Computed values

According to r²SCAN, AgNiCa2 (P2/m) has a volume of 25.7 Å³ per atom.
According to HSE, Hf4Zr3GeO16 (P-4m2) has a volume of 10.9 Å³ per atom.